[r2SCAN+rVV10] rhombohedral KNbO3 in R3m: shear modulus of elasticity = 45 GPa, modulus of elasticity in tension = 123 GPa
[PBEsol] α-Ta2C in P-3m1: shear modulus of elasticity = 147 GPa, modulus of elasticity in tension = 374 GPa
[r2SCAN+U] rhombohedral cuprous chromite in R-3m: shear modulus of elasticity = 57 GPa, modulus of elasticity in tension = 155 GPa
[r2SCAN] rhombohedral Ta6Zn7 in R-3m: shear modulus of elasticity = 112 GPa, modulus of elasticity in tension = 278 GPa
[r2SCAN] monoclinic Bi7SnRu16O48 in Cm: shear modulus of elasticity = 64 GPa, modulus of elasticity in tension = 167 GPa
[r2SCAN] rhombohedral Ba24Sr7PrO32 in R3m: shear modulus of elasticity = 35 GPa, modulus of elasticity in tension = 91 GPa
[r2SCAN+rVV10] monoclinic Sr4Nb5O15 in C2/m: shear modulus of elasticity = 104 GPa, modulus of elasticity in tension = 266 GPa
[r2SCAN] BeAl2GeN4 in I-42m: shear modulus of elasticity = 137 GPa, modulus of elasticity in tension = 337 GPa
[r2SCAN+rVV10] trigonal SnB2O3F2 in P31m: shear modulus of elasticity = 58 GPa, modulus of elasticity in tension = 139 GPa
[r2SCAN] hexagonal PrMg2Cu9 in P63/mmc: shear modulus of elasticity = 45 GPa, modulus of elasticity in tension = 118 GPa
[r2SCAN] tetragonal TiSnO4 in I41md: shear modulus of elasticity = 103 GPa, modulus of elasticity in tension = 268 GPa
[r2SCAN] orthorhombic La8MnIr24Ga15 in Cmm2: shear modulus of elasticity = 90 GPa, modulus of elasticity in tension = 233 GPa
[r2SCAN] Mn3Co4Ga in Imm2: shear modulus of elasticity = 80 GPa, modulus of elasticity in tension = 201 GPa
[r2SCAN] orthorhombic Ca2CuAg in Amm2: shear modulus of elasticity = 18 GPa, modulus of elasticity in tension = 47 GPa
[r2SCAN+rVV10] TlAlI4 in P21/c: shear modulus of elasticity = 5 GPa, modulus of elasticity in tension = 12 GPa
[LDA] tetragonal Sc2PdAl8 in P4/mmm: shear modulus of elasticity = 69 GPa, modulus of elasticity in tension = 169 GPa
[r2SCAN+rVV10] YAg2In in Fm-3m: shear modulus of elasticity = 30 GPa, modulus of elasticity in tension = 80 GPa
[r2SCAN] Ruddlesden-Popper Sr2HfO4: shear modulus of elasticity = 77 GPa, modulus of elasticity in tension = 195 GPa
[r2SCAN] rhombohedral Mn6Fe7 in R-3m: shear modulus of elasticity = 83 GPa, modulus of elasticity in tension = 201 GPa
[PBEsol] tetragonal Sc4HfN4 in I4/m: shear modulus of elasticity = 129 GPa, modulus of elasticity in tension = 312 GPa
[r2SCAN] hexagonal Zr3SiC2 in P63/mmc: shear modulus of elasticity = 121 GPa, modulus of elasticity in tension = 296 GPa
[r2SCAN+rVV10] monoclinic C3O2S2F4 in P21/c: shear modulus of elasticity = 5 GPa, modulus of elasticity in tension = 13 GPa
[r2SCAN+rVV10] monoclinic Nb2S in C2/m: shear modulus of elasticity = 64 GPa, modulus of elasticity in tension = 167 GPa
[r2SCAN] orthorhombic SrCuN in Pnma: shear modulus of elasticity = 37 GPa, modulus of elasticity in tension = 95 GPa
[r2SCAN] triclinic Zn4Sn3WP16O48 in P1: shear modulus of elasticity = 20 GPa, modulus of elasticity in tension = 51 GPa
[r2SCAN] Na2Sn(SeO4)2 in R-3m: shear modulus of elasticity = 11 GPa, modulus of elasticity in tension = 32 GPa
[r2SCAN] tetragonal Cu4Au3Al in P4/mmm: shear modulus of elasticity = 39 GPa, modulus of elasticity in tension = 108 GPa
[r2SCAN+rVV10] beta-lithium beryllium silicate: shear modulus of elasticity = 79 GPa, modulus of elasticity in tension = 194 GPa
[r2SCAN] monoclinic Sc5Co2 in C2/c: shear modulus of elasticity = 23 GPa, modulus of elasticity in tension = 63 GPa
[r2SCAN+U] Cu20NbO12(AsO4)7 in P1: shear modulus of elasticity = 42 GPa, modulus of elasticity in tension = 110 GPa
[r2SCAN+rVV10] ThNCl in P4/nmm: shear modulus of elasticity = 48 GPa, modulus of elasticity in tension = 124 GPa
[r2SCAN] Zr3TiC2 in R3m: shear modulus of elasticity = 69 GPa, modulus of elasticity in tension = 174 GPa